With LDA, we obtain for Bi4CsKMg4Rb2 (space group I4mm) a calculated smallest valence-to-conduction band gap at the same k-point of 0.534 eV.
Calculations on AgCs2O2Rb3Te (space group Pmm2) with r2SCAN yield an electron effective mass of 0.62 m_0.
Calculations on 1T-HfS2 (space group P-3m1) with rev-vdW-DF2 (remark: doubtful: two programs disagree under rev-vdW-DF2) yield a κ_L,c(300 K) of 2.897 W/mK.
With PBEsol, we obtain for Au3Sn2In (space group P-6m2) (remark: without LO-TO splitting) a maximum zone-center phonon frequency (no LO-TO splitting) of 153 cm-1.
With r2SCAN+D3(BJ), we obtain for GeN4O2Ti3 (space group P1) a calculated band gap of 2.65 eV.
Calculations on Ge2Sc2Se5 (space group R3m) with r2SCAN+rVV10 yield a compression modulus of 32 GPa.
With PBEsol, we obtain for Al2BaSe6Si (space group P1) ((010)-plane biaxial strain: -1.2%) a volume of 25.3 Å^3/atom.
With r2SCAN+D3(BJ)-ATM, we obtain for indium vanadate (space group I41/a) a static dielectric constant ε_0 of 19.7.
Calculations on As2HfTi2Zr (space group I4mm) (external pressure of 5 GPa) with HSE06 yield a volume of 16.8 Å^3/atom.
Calculations on rubidium tetrabromopalladate (space group I4/mmm) with r2SCAN yield a static dielectric constant ε_0 of 4.8.
Calculations on MnScAlS2Se2 (space group P1) with BEEF-vdW yield an electron effective mass of 2.51 m_0.
Calculations on ordered Mg0.5Zn0.5Lu (space group Fm-3m) with HISS yield a volume of 23.6 Å^3/atom.
Calculations on N2SeTh2 (space group P-3m1) (uniaxial [1-100] strain of +1%) with LAK yield a volume of 21.1 Å^3/atom.
Calculations on RaSSrTe (space group R3m) with HSE06+BSE yield a real part of the complex refractive index at 589 nm with excitonic effects of 2.668.
Calculations on AgSeO3 (space group P21/m) with HSE06 yield a calculated smallest valence-to-conduction band gap at the same k-point of 2.524 eV.
With HSE06, we obtain for Cd3Se2SnTe2 (space group Fmm2) a formation energy per atom of -0.44 eV per atom.
Calculations on H6PdPt (space group R-3) with r2SCAN (remark: without LO-TO splitting) yield a maximum zone-center phonon frequency (no LO-TO splitting) of 2062 cm-1.
With HSE06, we obtain for Co2GaLiO4 (space group I-42m) a formation energy per atom of -1.82 eV per atom.
With PBEsol, we obtain for CsNaTe (space group P-6m2) (remark: without LO-TO splitting) a maximum zone-center phonon frequency (no LO-TO splitting) of 193 cm-1.
Calculations on ordered Mg0.6Zn0.4O (space group I4/mmm) (sheared by +1.8% between the [001] and [100] axes) with LDA yield a calculated band gap of 2.52 eV.
With HSE06, we obtain for Mg4SnSiO8 (space group F-43m) (remark: doubtful: it includes the strain energy of another functional's geometry) a formation energy per atom of -2.60 eV per atom.
Calculations on ordered Sr1.75Ca0.25P (space group R3m) with PBEsol yield a calculated band gap of 0.00 eV.
With HSE03+SOC, we obtain for CaO6SrZr2 (space group Imm2) an electron effective mass of 0.69 m_0.
Calculations on AlPSSi (space group P3m1) with rev-vdW-DF2 yield a calculated band gap of 0.93 eV.